{"compound": "AcNbO4", "space_group": "No. 88", "method": "r2SCAN", "remark": "without LO-TO splitting", "ω_max(Γ) [cm⁻¹]": 814}
{"compound": "Cu23Ag17", "space_group": "P1", "system": "interstitial F", "method": "r2SCAN", "E_bind (single F interstitial) [eV]": 1.70, "relaxation volume Ω_rel of an interstitial fluorine atom [Å^3]": 14.1, "change in total magnetic moment of the cell on adding one F atom [μ_B]": 0.00}
{"compound": "InSnBr3", "space_group": "R3c", "method": "r2SCAN", "calculated electronic band gap [eV]": 3.14}
{"compound": "Ca3Ga2O6", "space_group": "No. 139", "method": "G₀W₀@r2SCAN (with r2SCAN's spin-orbit coupling added)", "calculated lowest direct energy gap at the G0W0 level including spin–orbit interaction [eV]": 4.82, "calculated G₀W₀+SOC gap difference Eg(direct) − Eg(fundamental) [eV]": 0.87}
{"compound": "Sr3InO", "space_group": "No. 221", "method": "r2SCAN+rVV10", "modulus of rigidity (G) [GPa]": 31, "E [GPa]": 74}
{"compound": "Tl3BiTe", "space_group": "P21/m", "method": "r2SCAN+rVV10", "theoretical density [g/cc]": 9.31, "energy relative to competing phases [meV per atom]": 33, "cohesive energy per atom [eV/atom]": 2.60, "Fermi-level density of states [per eV per atom]": 0.06}
{"compound": "Pb8Zr5Ti3O24", "space_group": "Pm", "method": "a fit to the RPA's screening (on r2SCAN's bands)", "screening wavenumber [Å⁻¹]": 1.35}
{"compound": "TlHfF5", "space_group": "No. 14", "method": "r2SCAN", "hole polaron level above the VBM [eV]": 3.16, "EST(h⁺) [eV]": 1.368}
{"compound": "YFe2Si2", "space_group": "No. 139", "method": "PBEsol", "surface energy for the energetically favored orientation and termination [J m⁻²]": 1.01, "work function of the most stable termination of the lowest-energy surface [eV]": 2.88}
{"compound": "CuBe2GaTe4 (111) surface", "space_group": "No. 121", "method": "r2SCAN", "remark": "may be polar", "specific surface energy [J m⁻²]": 0.54}
{"compound": "NbGe2 (0001) surface", "space_group": "No. 180", "method": "RPBE", "non-dissociative N2 adsorption energy with the RPBE functional [eV]": -0.52}
{"compound": "DyCu4Hg (100) surface", "space_group": "No. 216", "method": "r2SCAN", "specific surface energy [J m⁻²]": 1.57}